Relaxed structures from a DFT study of the reaction O-H* + SiH3Cl → O-SiH3* + HCl (first ligand exchange) on hydroxylated monoclinic HfO2(-111), with 2.3 terminal OH and 2.3 bridging OH per nm²

They can include metastable forms, forms that only their symmetry keeps from distorting, and reference structures, such as a clean host or a free molecule. Many lattices were held, and may come from another functional. Learned potentials proposed many of the starting structures, and made any amorphous part.

A slab (1 Cl, 15 H, 36 Hf, 78 O and 1 Si atoms), relaxed in r2SCAN+rVV10 with the first 45 atoms held:
131
Lattice="11.8704 0 0 -4.9449 11.0328 0 0 0 27.5" pbc="T T F"
H 5.751 0.775 6.004
H 0.148 4.439 6
H 6.411 8.122 6.001
O 6.536 0.742 6.556
O 0.933 4.409 6.553
O 7.196 8.091 6.554
H 7.313 2.317 6.789
H 1.708 5.995 6.787
H -3.897 9.674 6.787
O 7.827 3.063 7.194
O 2.221 6.74 7.193
O -3.384 10.418 7.194
O 10.59 0.437 7.717
O 4.985 4.115 7.717
O -0.62 7.793 7.717
O 4.18 0.523 7.891
O -1.425 4.201 7.891
O 4.84 7.878 7.891
O 1.743 1.992 8.309
Hf 9.5 2.307 8.263
O 8.008 5.67 8.308
Hf 3.895 5.984 8.263
O 2.403 9.348 8.307
Hf -1.71 9.662 8.263
Hf 6.26 0.164 8.485
O 8.253 0.694 8.528
Hf 3.756 2.563 8.468
Hf 0.655 3.841 8.484
O 2.648 4.372 8.528
Hf -1.849 6.241 8.467
Hf 6.92 7.519 8.484
O -2.957 8.05 8.527
Hf 4.416 9.918 8.467
Hf 0.508 0.409 8.787
Hf 6.774 4.087 8.787
Hf 1.168 7.764 8.787
O 5.817 2.115 9.188
O 0.213 5.793 9.187
O 6.478 9.47 9.187
O -0.555 2.245 9.378
O 5.71 5.923 9.378
O 0.105 9.6 9.378
O 8.502 3.201 9.728
O 2.897 6.879 9.728
O -2.708 10.556 9.728
O 3.699 2.768 10.435
O -1.905 6.448 10.438
O 4.361 10.122 10.435
O 6.612 0.15 10.781
O 1.003 3.833 10.785
O 7.275 7.506 10.788
O 0.206 0.297 10.939
O 6.47 3.976 10.937
O 0.866 7.653 10.94
Hf 5.49 1.979 11.292
Hf -0.12 5.661 11.303
Hf 6.153 9.333 11.294
Hf -0.269 2.28 11.542
Hf 5.996 5.958 11.539
Hf 0.393 9.634 11.541
O 4.224 0.414 11.612
O -1.383 4.09 11.616
O 4.884 7.769 11.613
O 9.624 1.682 11.675
O 4.016 5.362 11.674
O -1.584 9.039 11.682
Hf -2.7 10.851 11.75
Hf 8.511 3.492 11.752
Hf 2.904 7.172 11.753
Hf 8.359 0.116 11.983
Hf 2.751 3.797 11.982
Hf -2.842 7.469 11.997
O 1.764 1.802 12.343
O 8.029 5.472 12.351
O 2.431 9.152 12.351
O 7.234 1.947 12.502
O 1.627 5.627 12.513
O -3.971 9.303 12.508
O 4.546 3.01 12.84
O 5.209 10.362 12.842
O -1.06 6.675 12.864
O -0.282 2.538 13.576
O 5.977 6.214 13.57
O 0.392 9.905 13.568
O 8.798 3.516 13.916
O 3.193 7.207 13.919
O -2.415 10.896 13.909
O 2.421 3.659 14.079
O -3.185 7.332 14.092
O 3.089 11.015 14.083
Hf 1.468 1.685 14.499
Hf 7.718 5.358 14.494
Hf 2.126 9.041 14.505
O 5.594 1.402 14.735
O 6.249 8.75 14.74
Hf 7.586 1.93 14.795
Hf 4.487 3.215 14.804
O -0.023 5.074 14.784
Hf 1.974 5.607 14.798
Hf -3.624 9.29 14.788
Hf 5.151 10.565 14.807
Hf -1.125 6.896 14.853
O 0.238 0.094 14.997
Hf -1.265 3.458 15.047
O 6.501 3.773 15.003
Hf 4.998 7.149 15.033
O 0.901 7.454 14.985
Hf -0.604 10.834 15.022
O 9.659 1.567 15.414
O 4.051 5.25 15.398
O -1.554 8.952 15.364
O 3.264 1.666 15.565
O -2.377 5.32 15.557
O 3.919 9.019 15.572
O 0.437 2.697 16.082
O 6.678 6.394 16.091
O 1.067 10.073 16.092
H 0.955 3.45 16.481
H 7.199 7.156 16.473
H 1.584 10.824 16.493
O 7.304 1.341 16.728
O 1.719 4.98 16.728
O 7.98 8.671 16.715
H 8.111 1.275 17.248
H 2.533 4.929 17.239
H -3.084 8.605 17.237
H -1.268 3.992 17.576
Cl -0.872 6.911 17.733
H 8.59 5.291 18.156
Si -1.824 5.155 18.313
H -1.447 5.002 19.734

A slab (1 Cl, 15 H, 36 Hf, 78 O and 1 Si atoms), relaxed in r2SCAN+rVV10 with the first 45 atoms held:
131
Lattice="11.8704 0 0 -4.9449 11.0328 0 0 0 27.5" pbc="T T F"
H 5.751 0.775 6.004
H 0.148 4.439 6
H 6.411 8.122 6.001
O 6.536 0.742 6.556
O 0.933 4.409 6.553
O 7.196 8.091 6.554
H 7.313 2.317 6.789
H 1.708 5.995 6.787
H -3.897 9.674 6.787
O 7.827 3.063 7.194
O 2.221 6.74 7.193
O -3.384 10.418 7.194
O 10.59 0.437 7.717
O 4.985 4.115 7.717
O -0.62 7.793 7.717
O 4.18 0.523 7.891
O -1.425 4.201 7.891
O 4.84 7.878 7.891
O 1.743 1.992 8.309
Hf 9.5 2.307 8.263
O 8.008 5.67 8.308
Hf 3.895 5.984 8.263
O 2.403 9.348 8.307
Hf -1.71 9.662 8.263
Hf 6.26 0.164 8.485
O 8.253 0.694 8.528
Hf 3.756 2.563 8.468
Hf 0.655 3.841 8.484
O 2.648 4.372 8.528
Hf -1.849 6.241 8.467
Hf 6.92 7.519 8.484
O -2.957 8.05 8.527
Hf 4.416 9.918 8.467
Hf 0.508 0.409 8.787
Hf 6.774 4.087 8.787
Hf 1.168 7.764 8.787
O 5.817 2.115 9.188
O 0.213 5.793 9.187
O 6.478 9.47 9.187
O -0.555 2.245 9.378
O 5.71 5.923 9.378
O 0.105 9.6 9.378
O 8.502 3.201 9.728
O 2.897 6.879 9.728
O -2.708 10.556 9.728
O 3.699 2.768 10.438
O -1.901 6.447 10.434
O 4.36 10.129 10.435
O 6.61 0.155 10.79
O 1.01 3.826 10.789
O 7.273 7.509 10.778
O 0.203 0.298 10.937
O 6.472 3.976 10.942
O 0.869 7.654 10.94
Hf 5.48 1.985 11.303
Hf -0.107 5.657 11.295
Hf 6.15 9.333 11.292
Hf -0.269 2.28 11.544
Hf 5.998 5.96 11.541
Hf 0.392 9.635 11.543
O 4.222 0.409 11.617
O -1.378 4.092 11.608
O 4.88 7.77 11.596
O 9.62 1.684 11.675
Hf 8.516 3.503 11.744
O 4.025 5.358 11.691
O -1.585 9.04 11.677
Hf 2.907 7.168 11.753
Hf -2.704 10.849 11.752
Hf 8.36 0.114 11.984
Hf 2.76 3.789 12.002
Hf -2.849 7.477 11.979
O 8.039 5.482 12.34
O 1.756 1.794 12.356
O 2.432 9.154 12.351
O 7.24 1.954 12.512
O 1.636 5.624 12.508
O -3.979 9.304 12.499
O -1.053 6.686 12.842
O 5.2 10.36 12.846
O 4.532 2.973 12.86
O -0.302 2.524 13.582
O 6.007 6.273 13.558
O 0.39 9.892 13.579
O 8.823 3.534 13.901
O 3.194 7.22 13.921
O -2.422 10.869 13.91
O 2.414 3.647 14.096
O -3.17 7.347 14.077
O 3.075 11.021 14.095
Hf 1.456 1.68 14.507
Hf 7.739 5.386 14.487
Hf 2.134 9.03 14.498
Hf 7.59 1.969 14.729
O -0.012 5.072 14.744
O 6.247 8.763 14.747
O 5.62 1.383 14.78
Hf 1.992 5.601 14.815
Hf -1.109 6.895 14.807
Hf -3.627 9.285 14.804
Hf 5.146 10.569 14.812
Hf 4.477 3.213 14.853
O 6.501 3.797 14.862
O 0.229 0.098 15.009
Hf -1.257 3.481 15.046
Hf 5.007 7.151 15.039
O 0.904 7.448 15.004
Hf -0.616 10.828 15.024
O 4.073 5.252 15.337
O 9.6 1.571 15.433
O -1.545 8.933 15.399
O 3.246 1.622 15.547
O -2.343 5.344 15.561
O 3.915 9.029 15.576
O 0.411 2.717 16.094
O 6.69 6.391 16.07
O 1.06 10.043 16.113
H 0.941 3.462 16.5
H 7.201 7.13 16.502
H 1.559 10.703 16.616
O 1.752 4.973 16.717
O 7.965 8.678 16.722
O 7.291 1.881 16.849
H 5.12 2.755 16.86
H 8.139 1.774 17.298
H 2.52 4.902 17.303
H -3.133 8.643 17.293
H 7.167 4.156 17.72
Si 6.116 3.142 17.901
Cl 4.646 4.518 18.771
H 6.194 2.208 19.039

A slab (1 Cl, 15 H, 36 Hf, 78 O and 1 Si atoms), relaxed in r2SCAN+rVV10 with the first 45 atoms held:
131
Lattice="11.8704 0 0 -4.9449 11.0328 0 0 0 27.5" pbc="T T F"
H 5.751 0.775 6.004
H 0.148 4.439 6
H 6.411 8.122 6.001
O 6.536 0.742 6.556
O 0.933 4.409 6.553
O 7.196 8.091 6.554
H 7.313 2.317 6.789
H 1.708 5.995 6.787
H -3.897 9.674 6.787
O 7.827 3.063 7.194
O 2.221 6.74 7.193
O -3.384 10.418 7.194
O 10.59 0.437 7.717
O 4.985 4.115 7.717
O -0.62 7.793 7.717
O 4.18 0.523 7.891
O -1.425 4.201 7.891
O 4.84 7.878 7.891
O 1.743 1.992 8.309
Hf 9.5 2.307 8.263
O 8.008 5.67 8.308
Hf 3.895 5.984 8.263
O 2.403 9.348 8.307
Hf -1.71 9.662 8.263
Hf 6.26 0.164 8.485
O 8.253 0.694 8.528
Hf 3.756 2.563 8.468
Hf 0.655 3.841 8.484
O 2.648 4.372 8.528
Hf -1.849 6.241 8.467
Hf 6.92 7.519 8.484
O -2.957 8.05 8.527
Hf 4.416 9.918 8.467
Hf 0.508 0.409 8.787
Hf 6.774 4.087 8.787
Hf 1.168 7.764 8.787
O 5.817 2.116 9.188
O 0.213 5.793 9.187
O 6.478 9.47 9.187
O -0.556 2.245 9.378
O 5.71 5.923 9.378
O 0.104 9.6 9.378
O 8.502 3.201 9.728
O 2.897 6.879 9.728
O -2.708 10.556 9.728
O 3.698 2.768 10.438
O -1.901 6.447 10.434
O 4.36 10.129 10.435
O 6.61 0.155 10.789
O 1.01 3.826 10.789
O 7.273 7.509 10.778
O 0.203 0.298 10.937
O 6.472 3.976 10.941
O 0.869 7.654 10.94
Hf 5.481 1.985 11.302
Hf -0.107 5.657 11.295
Hf 6.15 9.333 11.292
Hf -0.269 2.279 11.544
Hf 5.997 5.96 11.541
Hf 0.392 9.635 11.543
O 4.222 0.409 11.616
O -1.378 4.092 11.608
O 4.88 7.77 11.597
O 9.62 1.684 11.674
Hf 8.516 3.502 11.744
O 4.025 5.357 11.69
O -1.585 9.04 11.676
Hf 2.907 7.168 11.753
Hf -2.704 10.849 11.751
Hf 8.36 0.114 11.984
Hf 2.76 3.789 12.001
Hf -2.849 7.477 11.979
O 8.039 5.481 12.34
O 1.756 1.794 12.356
O 2.431 9.153 12.351
O 7.24 1.954 12.512
O 1.636 5.624 12.507
O -3.979 9.303 12.499
O -1.053 6.686 12.842
O 5.2 10.361 12.847
O 4.532 2.973 12.859
O -0.302 2.524 13.581
O 6.006 6.271 13.559
O 0.39 9.892 13.578
O 8.822 3.534 13.901
O 3.193 7.219 13.92
O -2.422 10.869 13.91
O 2.413 3.647 14.096
O -3.171 7.347 14.076
O 3.076 11.021 14.096
Hf 1.456 1.68 14.506
Hf 7.739 5.386 14.486
Hf 2.134 9.03 14.498
Hf 7.59 1.969 14.731
O -0.012 5.072 14.743
O 6.247 8.762 14.745
O 5.62 1.383 14.78
Hf 1.992 5.601 14.816
Hf -1.109 6.894 14.808
Hf -3.627 9.285 14.804
Hf 5.146 10.569 14.813
Hf 4.477 3.213 14.852
O 6.501 3.798 14.863
O 0.229 0.098 15.007
Hf -1.257 3.48 15.045
Hf 5.007 7.151 15.039
O 0.904 7.448 15.005
Hf -0.615 10.828 15.024
O 4.073 5.251 15.338
O 9.601 1.571 15.433
O -1.545 8.933 15.397
O 3.246 1.622 15.546
O -2.342 5.343 15.56
O 3.915 9.027 15.576
O 0.411 2.716 16.093
O 6.69 6.391 16.071
O 1.06 10.042 16.113
H 0.941 3.461 16.5
H 7.201 7.13 16.503
H 1.56 10.699 16.619
O 1.751 4.972 16.718
O 7.965 8.681 16.722
O 7.29 1.881 16.849
H 5.117 2.752 16.861
H 8.138 1.778 17.299
H 2.516 4.901 17.307
H -3.133 8.65 17.294
H 7.157 4.152 17.732
Si 6.107 3.138 17.909
Cl 4.637 4.504 18.787
H 6.185 2.192 19.037

A slab (1 Cl, 15 H, 36 Hf, 78 O and 1 Si atoms), relaxed in r2SCAN+rVV10 with the first 45 atoms held:
131
Lattice="11.8704 0 0 -4.9449 11.0328 0 0 0 27.5" pbc="T T F"
H 5.751 0.775 6.004
H 0.148 4.439 6
H 6.411 8.122 6.001
O 6.536 0.742 6.556
O 0.933 4.409 6.553
O 7.196 8.091 6.554
H 7.313 2.317 6.789
H 1.708 5.995 6.787
H -3.897 9.674 6.787
O 7.827 3.063 7.194
O 2.221 6.74 7.193
O -3.384 10.418 7.194
O 10.59 0.437 7.717
O 4.985 4.115 7.717
O -0.62 7.793 7.717
O 4.18 0.523 7.891
O -1.425 4.201 7.891
O 4.84 7.878 7.891
O 1.743 1.992 8.309
Hf 9.5 2.307 8.263
O 8.008 5.67 8.308
Hf 3.895 5.984 8.263
O 2.403 9.348 8.307
Hf -1.71 9.662 8.263
Hf 6.26 0.164 8.485
O 8.253 0.694 8.528
Hf 3.756 2.563 8.468
Hf 0.655 3.841 8.484
O 2.648 4.372 8.528
Hf -1.849 6.241 8.467
Hf 6.92 7.519 8.484
O -2.957 8.05 8.527
Hf 4.416 9.918 8.467
Hf 0.508 0.409 8.787
Hf 6.774 4.087 8.787
Hf 1.168 7.764 8.787
O 5.817 2.115 9.188
O 0.213 5.793 9.187
O 6.478 9.47 9.187
O -0.555 2.245 9.378
O 5.71 5.923 9.378
O 0.105 9.6 9.378
O 8.502 3.201 9.728
O 2.897 6.879 9.728
O -2.708 10.556 9.728
O 3.692 2.766 10.435
O -1.909 6.436 10.431
O 4.354 10.1 10.432
O 6.614 0.132 10.783
O 1.013 3.828 10.795
O 7.257 7.5 10.786
O 0.215 0.307 10.937
O 6.47 3.984 10.94
O 0.871 7.648 10.936
Hf 5.488 1.977 11.289
Hf -0.111 5.656 11.294
Hf 6.151 9.329 11.288
Hf -0.268 2.284 11.538
Hf 0.392 9.622 11.537
O 4.228 0.404 11.608
O -1.38 4.094 11.618
Hf 5.989 5.958 11.596
O 9.622 1.691 11.655
Hf 8.504 3.503 11.743
O 4.018 5.35 11.67
O 4.887 7.765 11.662
O -1.589 9.04 11.655
Hf -2.697 10.851 11.747
Hf 2.915 7.151 11.759
Hf 8.364 0.128 11.963
Hf 2.768 3.788 12.005
Hf -2.856 7.48 11.967
O 1.78 1.805 12.374
O 8.017 5.487 12.355
O 2.446 9.113 12.376
O 7.237 1.959 12.481
O 1.638 5.63 12.513
O -3.979 9.304 12.49
O 4.548 2.977 12.831
O -1.066 6.702 12.82
O 5.229 10.396 12.814
O -0.283 2.516 13.57
O 0.38 9.868 13.56
O 5.917 6.157 13.651
O 8.805 3.522 13.897
O -2.415 10.845 13.896
O 8.027 0.012 14.03
O 3.228 7.11 14.042
O 2.494 3.694 14.14
O -3.18 7.344 14.064
Hf 1.461 1.67 14.502
Hf 7.703 5.359 14.488
Hf 2.126 9.033 14.5
O -0.028 5.068 14.626
O 5.605 1.338 14.712
O 6.254 8.786 14.738
Hf 7.601 1.922 14.782
Hf 4.52 3.078 14.831
Hf 1.904 5.613 14.83
Hf -1.143 6.89 14.783
Hf -3.615 9.283 14.794
Hf 5.157 10.632 14.767
O 0.256 0.105 15.001
Hf -1.276 3.48 15.012
O 6.517 3.736 14.982
O 0.869 7.453 14.961
Hf -0.609 10.773 15.029
Hf 5.024 7.278 15.184
O 9.66 1.594 15.395
O -1.551 8.908 15.4
O 3.249 1.564 15.539
O -2.33 5.331 15.547
O 3.926 9.142 15.465
O 4.166 5.103 15.722
O 6.796 6.428 16.041
O 0.413 2.73 16.075
O 1.085 10.049 16.077
H 0.899 3.462 16.528
H 7.284 7.141 16.531
H 1.603 10.808 16.474
O 7.307 1.282 16.693
O 1.516 5.13 16.736
O -3.887 8.733 16.73
H 4.701 3.16 16.97
H 8.076 1.243 17.268
Si 4.574 4.667 17.304
H -3.111 8.724 17.297
H 2.028 5.37 17.514
Cl 4.257 7.216 17.613
H 5.91 4.908 17.85
H 3.506 4.563 18.316

A slab (14 H, 36 Hf, 78 O and 1 Si atoms), relaxed in r2SCAN+rVV10 with the first 45 atoms held:
129
Lattice="11.8704 0 0 -4.9449 11.0328 0 0 0 27.5" pbc="T T F"
H 5.751 0.775 6.004
H 0.148 4.439 6
H 6.411 8.122 6.001
O 6.536 0.742 6.556
O 0.933 4.409 6.553
O 7.196 8.091 6.554
H 7.313 2.317 6.789
H 1.708 5.995 6.787
H -3.897 9.674 6.787
O 7.827 3.063 7.194
O 2.221 6.74 7.193
O -3.384 10.418 7.194
O 10.59 0.437 7.717
O 4.985 4.115 7.717
O -0.62 7.793 7.717
O 4.18 0.523 7.891
O -1.425 4.201 7.891
O 4.84 7.878 7.891
O 1.743 1.992 8.309
Hf 9.5 2.307 8.263
O 8.008 5.67 8.308
Hf 3.895 5.984 8.263
O 2.403 9.348 8.307
Hf -1.71 9.662 8.263
Hf 6.26 0.164 8.485
O 8.253 0.694 8.528
Hf 3.756 2.563 8.468
Hf 0.655 3.841 8.484
O 2.648 4.372 8.528
Hf -1.849 6.241 8.467
Hf 6.92 7.519 8.484
O -2.957 8.05 8.527
Hf 4.416 9.918 8.467
Hf 0.508 0.409 8.787
Hf 6.774 4.087 8.787
Hf 1.168 7.764 8.787
O 5.817 2.115 9.188
O 0.213 5.793 9.187
O 6.478 9.47 9.187
O -0.555 2.245 9.378
O 5.71 5.923 9.378
O 0.105 9.6 9.378
O 8.502 3.201 9.728
O 2.897 6.879 9.728
O -2.708 10.556 9.728
O 3.703 2.769 10.435
O -1.906 6.453 10.435
O 4.36 10.123 10.437
O 6.615 0.15 10.786
O 1.007 3.831 10.78
O 7.272 7.508 10.79
O 0.206 0.298 10.94
O 6.474 3.975 10.939
O 0.864 7.654 10.938
Hf 5.495 1.978 11.295
Hf -0.117 5.657 11.293
Hf 6.146 9.339 11.304
Hf -0.268 2.281 11.54
Hf 5.997 5.957 11.543
Hf 0.392 9.636 11.543
O 4.224 0.414 11.606
O -1.384 4.092 11.601
O 4.885 7.765 11.619
O 9.627 1.681 11.684
Hf 8.512 3.491 11.75
O 4.02 5.362 11.674
O -1.587 9.039 11.682
Hf -2.698 10.854 11.748
Hf 2.903 7.172 11.751
Hf 8.366 0.111 11.997
Hf 2.755 3.798 11.98
Hf -2.852 7.473 11.991
O 1.77 1.803 12.342
O 8.037 5.474 12.351
O 2.425 9.15 12.353
O 7.239 1.946 12.509
O 1.628 5.627 12.501
O -3.971 9.308 12.511
O 4.55 3.008 12.842
O -1.068 6.679 12.847
O 5.198 10.342 12.857
O -0.269 2.571 13.563
O 5.992 6.207 13.578
O 0.384 9.906 13.572
O 8.799 3.533 13.915
O 3.191 7.195 13.909
O -2.4 10.896 13.911
O 2.431 3.665 14.077
O -3.2 7.333 14.102
O 3.085 11.009 14.096
Hf 1.472 1.701 14.492
Hf 7.74 5.352 14.495
Hf 2.12 9.036 14.505
O 5.592 1.396 14.741
O -0.011 5.075 14.747
Hf 7.589 1.929 14.799
Hf 4.493 3.214 14.807
Hf 1.982 5.606 14.8
Hf -1.117 6.89 14.812
O 6.261 8.744 14.764
Hf -3.602 9.311 14.771
Hf 5.143 10.566 14.848
O 0.233 0.12 14.903
Hf -1.26 3.473 15.034
O 6.508 3.772 15.003
Hf 4.993 7.153 15.019
O 0.899 7.449 14.997
Hf -0.6 10.828 15.04
O -1.553 8.911 15.345
O 9.659 1.582 15.39
O 4.059 5.253 15.401
O 3.262 1.667 15.566
O -2.348 5.336 15.573
O 3.905 8.987 15.559
O 0.416 2.71 16.088
O 6.674 6.374 16.111
O 1.072 10.068 16.093
H 0.934 3.459 16.494
H 1.592 10.819 16.495
H 7.2 7.036 16.587
O 7.31 1.319 16.722
O 1.702 4.999 16.723
O -3.871 9.194 16.787
H 5.702 10.378 17.065
H 8.1 1.273 17.268
H 2.491 4.96 17.272
Si 7.007 10.013 17.756
H 0.64 0.269 18.222
H 6.567 9.183 18.905

A slab (14 H, 36 Hf, 78 O and 1 Si atoms), relaxed in r2SCAN+rVV10 with the first 45 atoms held:
129
Lattice="11.8704 0 0 -4.9449 11.0328 0 0 0 27.5" pbc="T T F"
H 5.751 0.775 6.004
H 0.148 4.439 6
H 6.411 8.122 6.001
O 6.536 0.742 6.556
O 0.933 4.409 6.553
O 7.196 8.091 6.554
H 7.313 2.317 6.789
H 1.708 5.995 6.787
H -3.897 9.674 6.787
O 7.827 3.063 7.194
O 2.221 6.74 7.193
O -3.384 10.418 7.194
O 10.59 0.437 7.717
O 4.985 4.115 7.717
O -0.62 7.793 7.717
O 4.18 0.523 7.891
O -1.425 4.201 7.891
O 4.84 7.878 7.891
O 1.743 1.992 8.309
Hf 9.5 2.307 8.263
O 8.008 5.67 8.308
Hf 3.895 5.984 8.263
O 2.403 9.348 8.307
Hf -1.71 9.662 8.263
Hf 6.26 0.164 8.485
O 8.253 0.694 8.528
Hf 3.756 2.563 8.468
Hf 0.655 3.841 8.484
O 2.648 4.372 8.528
Hf -1.849 6.241 8.467
Hf 6.92 7.519 8.484
O -2.957 8.05 8.527
Hf 4.416 9.918 8.467
Hf 0.508 0.409 8.787
Hf 6.774 4.087 8.787
Hf 1.168 7.764 8.787
O 5.817 2.115 9.188
O 0.213 5.793 9.187
O 6.478 9.47 9.187
O -0.555 2.245 9.378
O 5.71 5.923 9.378
O 0.105 9.6 9.378
O 8.502 3.201 9.728
O 2.897 6.879 9.728
O -2.708 10.556 9.728
O 3.699 2.771 10.434
O -1.905 6.448 10.438
O 4.363 10.121 10.437
O 6.612 0.149 10.78
O 1.003 3.833 10.783
O 7.276 7.51 10.79
O 0.207 0.295 10.941
O 6.47 3.976 10.937
O 0.864 7.653 10.939
Hf 5.49 1.98 11.293
Hf -0.119 5.659 11.301
Hf 6.152 9.333 11.295
Hf -0.269 2.28 11.542
Hf 5.997 5.958 11.541
Hf 0.392 9.635 11.541
O 4.221 0.416 11.606
O -1.382 4.089 11.618
O 4.885 7.769 11.615
O 9.625 1.678 11.674
O 4.019 5.364 11.677
O -1.588 9.041 11.687
Hf 8.51 3.489 11.751
Hf 2.904 7.173 11.752
Hf -2.699 10.856 11.75
Hf 8.358 0.114 11.986
Hf 2.751 3.799 11.983
Hf -2.844 7.466 11.999
O 1.764 1.807 12.343
O 2.432 9.151 12.349
O 8.03 5.47 12.351
O 7.235 1.944 12.498
O 1.629 5.629 12.505
O -3.972 9.303 12.522
O 4.545 3.013 12.839
O -1.064 6.675 12.86
O 5.213 10.357 12.85
O -0.283 2.526 13.575
O 5.985 6.222 13.572
O 0.405 9.926 13.56
O 8.793 3.511 13.909
O 3.188 7.208 13.919
O -2.425 10.914 13.909
O 2.421 3.661 14.08
O -3.193 7.321 14.099
O 3.089 11.015 14.082
Hf 1.464 1.694 14.508
Hf 7.729 5.35 14.499
Hf 2.119 9.044 14.506
O 5.593 1.408 14.721
O -0.017 5.069 14.747
Hf 7.586 1.929 14.795
Hf 4.488 3.221 14.804
Hf 1.975 5.61 14.8
Hf -1.123 6.88 14.843
O 6.259 8.752 14.781
Hf -3.618 9.295 14.769
Hf 5.149 10.569 14.815
O 0.245 0.09 15.023
Hf -1.268 3.463 15.037
O 6.5 3.774 14.999
Hf 4.995 7.147 15.03
O 0.895 7.453 15.001
Hf -0.6 10.849 15.019
O -1.532 8.953 15.273
O 9.659 1.567 15.406
O 4.052 5.254 15.396
O 3.264 1.673 15.566
O -2.359 5.3 15.556
O 3.916 9.02 15.566
O 0.413 2.718 16.094
O 6.669 6.379 16.097
O 1.063 10.081 16.085
H 0.928 3.473 16.495
H 7.191 7.118 16.486
H 1.579 10.828 16.496
O 7.291 1.338 16.72
O 1.698 5.004 16.723
O -3.713 8.649 16.725
H 8.072 1.304 17.281
H 2.483 4.964 17.277
H -1.541 7.289 17.263
Si -2.465 8.389 17.736
H -1.629 9.593 17.981
H -2.995 7.9 19.034

A slab (14 H, 36 Hf, 78 O and 1 Si atoms), relaxed in r2SCAN+rVV10 with the first 45 atoms held:
129
Lattice="11.8704 0 0 -4.9449 11.0328 0 0 0 27.5" pbc="T T F"
H 5.751 0.775 6.004
H 0.148 4.439 6
H 6.411 8.122 6.001
O 6.536 0.742 6.556
O 0.933 4.409 6.553
O 7.196 8.091 6.554
H 7.313 2.317 6.789
H 1.708 5.995 6.787
H -3.897 9.674 6.787
O 7.827 3.063 7.194
O 2.221 6.74 7.193
O -3.384 10.418 7.194
O 10.59 0.437 7.717
O 4.985 4.115 7.717
O -0.62 7.793 7.717
O 4.18 0.523 7.891
O -1.425 4.201 7.891
O 4.84 7.878 7.891
O 1.743 1.992 8.309
Hf 9.5 2.307 8.263
O 8.008 5.67 8.308
Hf 3.895 5.984 8.263
O 2.403 9.348 8.307
Hf -1.71 9.662 8.263
Hf 6.26 0.164 8.485
O 8.253 0.694 8.528
Hf 3.756 2.563 8.468
Hf 0.655 3.841 8.484
O 2.648 4.372 8.528
Hf -1.849 6.241 8.467
Hf 6.92 7.519 8.484
O -2.957 8.05 8.527
Hf 4.416 9.918 8.467
Hf 0.508 0.409 8.787
Hf 6.774 4.087 8.787
Hf 1.168 7.764 8.787
O 5.817 2.115 9.188
O 0.213 5.793 9.187
O 6.478 9.47 9.187
O -0.555 2.245 9.378
O 5.71 5.923 9.378
O 0.105 9.6 9.378
O 8.502 3.201 9.728
O 2.897 6.879 9.728
O -2.708 10.556 9.728
O 3.71 2.788 10.428
O -1.91 6.455 10.435
O 4.373 10.135 10.443
O 6.621 0.144 10.795
O 1.006 3.842 10.77
O 7.284 7.526 10.801
O 0.202 0.29 10.948
O 6.471 3.978 10.938
O 0.863 7.662 10.945
Hf 5.497 1.977 11.289
Hf -0.113 5.657 11.28
Hf 6.156 9.337 11.296
Hf -0.269 2.287 11.533
Hf 5.997 5.968 11.54
O 4.22 0.416 11.553
O -1.389 4.084 11.584
O 4.88 7.771 11.567
Hf 0.376 9.645 11.592
O 9.632 1.66 11.71
O 4.035 5.375 11.708
O -1.601 9.039 11.691
Hf -2.691 10.871 11.738
Hf 8.511 3.478 11.753
Hf 2.9 7.188 11.756
Hf 8.352 0.1 12.002
Hf 2.758 3.813 11.965
Hf -2.849 7.47 12.009
O 1.767 1.83 12.309
O 8.023 5.459 12.346
O 2.412 9.157 12.37
O 7.23 1.941 12.509
O 1.631 5.642 12.494
O -3.971 9.319 12.575
O 4.544 2.989 12.831
O -1.079 6.642 12.833
O 5.19 10.255 12.889
O -0.262 2.587 13.554
O 6.038 6.357 13.575
O 0.365 9.945 13.617
O -2.343 10.959 13.834
O 8.808 3.513 13.913
O 3.222 7.22 13.916
O 2.449 3.697 14.053
O -3.22 7.313 14.109
O 3.086 11.024 14.098
Hf 1.493 1.729 14.457
Hf 7.762 5.356 14.476
Hf 2.081 9.067 14.517
Hf -3.522 9.386 14.746
O 0.237 0.148 14.818
O 5.559 1.395 14.821
Hf 7.56 1.914 14.809
Hf 4.501 3.224 14.792
O 0.016 5.04 14.756
Hf 2.002 5.621 14.8
Hf -1.107 6.834 14.79
Hf 5.171 10.583 14.837
O 6.509 3.777 14.939
Hf -1.254 3.451 15.04
Hf 5.009 7.185 15.045
O 0.914 7.433 14.992
O -1.504 8.798 15.159
O 6.397 8.806 15.154
Hf -0.719 10.832 15.191
O 9.674 1.556 15.414
O 4.086 5.302 15.417
O 3.929 9.021 15.538
O 3.245 1.766 15.566
O -2.349 5.291 15.58
O 0.431 2.683 16.09
O 6.659 6.245 16.123
O 1.048 10.06 16.134
O -2.596 10.424 16.432
H 0.954 3.436 16.483
H 1.563 10.804 16.539
O 1.736 4.975 16.715
O 7.326 1.373 16.754
H 1.917 0.144 16.854
H 8.138 1.328 17.269
H 2.53 4.938 17.256
H 5.996 4.297 17.722
Si 6.368 5.731 17.656
H 5.222 6.547 18.158
H 7.557 5.974 18.506
